Computed values

At the r²SCAN+rVV10 level, antimony cluster (n = 3) on a bare InP(110) substrate (lowest form found, unreacted with the surface) (remark: this method missed its lab check) shows an E_b/n relative to isolated adatoms (positive = attractive) of 0.56 eV, an energy required to detach a single atom from the cluster onto the bare surface as an isolated adatom of 0.99 eV and a cohesive energy per atom of the adsorbed cluster, including its bonding to the surface, vs. free atoms (positive = bound) of 2.58 eV.
At the RPBE level, a 2-atom Sn cluster on Mo(110), with half a layer of O in threefold hollows (2×1) (lowest form found, unreacted with the surface) (remark: the same calculation in r2SCAN+rVV10 missed its lab check) shows an E_b/n relative to isolated adatoms (positive = attractive) of -0.01 eV, an energy required to detach a single atom from the cluster onto the bare surface as an isolated adatom of -0.03 eV and a cohesive energy per atom of the adsorbed cluster, including its bonding to the surface, vs. free atoms (positive = bound) of 2.79 eV.
According to RPBE, a 5-atom Pd cluster on bare ZrN(100) (lowest form found, unreacted with the surface) (remark: the same calculation in r2SCAN+rVV10 missed its lab check; the program warned about an electronic state) has an E_b/n relative to isolated adatoms (positive = attractive) of 0.46 eV, an energy required to detach a single atom from the cluster onto the bare surface as an isolated adatom of 0.66 eV, a cohesive energy per atom of the adsorbed cluster, including its bonding to the surface, vs. free atoms (positive = bound) of 2.82 eV and an E_3 + E_2 − E_N (adsorbed clusters, N the total number of atoms) of 0.91 eV.
According to HSE06+D3(BJ)//r²SCAN+rVV10, a 4-atom Rh cluster on hydroxylated monoclinic HfO2(-111), with 2.3 terminal OH and 2.3 bridging OH per nm² (lowest form found, unreacted with the surface) (remark: the same calculation in r2SCAN+rVV10 missed its lab check; may include a change of the surface itself; rests on an intact structure that is metastable against reacting with the surface; the flat form isn't level) has an E_b/n relative to isolated adatoms (positive = attractive) of 0.42 eV.
According to rev-vdW-DF2, a 2-atom Zn cluster on bare Si(100), with buckled dimers (p(2×2)) (lowest form found, unreacted with the surface) (remark: the same calculation in r2SCAN+rVV10 missed its lab check) has an E_b/n relative to isolated adatoms (positive = attractive) of 0.01 eV, an energy required to detach a single atom from the cluster onto the bare surface as an isolated adatom of 0.02 eV, a ΔE per atom relative to bulk metal of 0.02 eV and a cohesive energy per atom of the adsorbed cluster, including its bonding to the surface, vs. free atoms (positive = bound) of 1.08 eV.
According to GGA-PBEsol, a 2-atom Bi cluster on bare RuO2(110) (lowest form found, unreacted with the surface) (remark: the same calculation in r2SCAN+rVV10 missed its lab check; includes a change of the slab's own moment; the slab's magnetism may be an artefact) has an E_b/n relative to isolated adatoms (positive = attractive) of 0.46 eV, an energy required to detach a single atom from the cluster onto the bare surface as an isolated adatom of 0.91 eV and a cohesive energy per atom of the adsorbed cluster, including its bonding to the surface, vs. free atoms (positive = bound) of 3.18 eV.
According to r²SCAN+rVV10, the Al_n cluster (n = 2) adsorbed on a 1T-phase SnS2 monolayer (lowest form found, unreacted with the surface) (remark: this method missed its lab check; the intact adatom is only metastable; rests on an intact structure that is metastable against reacting with the surface) has an E_b/n relative to isolated adatoms (positive = attractive) of 0.07 eV and an energy required to detach a single atom from the cluster onto the bare surface as an isolated adatom of 0.15 eV.
According to RPBE, Al(111)-supported Zn4 cluster (lowest form found, unreacted with the surface) (remark: the same calculation in r2SCAN+rVV10 missed its lab check) has an E_b/n relative to isolated adatoms (positive = attractive) of 0.19 eV, an energy required to detach a single atom from the cluster onto the bare surface as an isolated adatom of 0.29 eV, a ΔE per atom relative to bulk metal of 0.13 eV, a cohesive energy per atom of the adsorbed cluster, including its bonding to the surface, vs. free atoms (positive = bound) of 0.61 eV and an E_2 + E_2 − E_N (adsorbed clusters, N the total number of atoms) of 0.41 eV.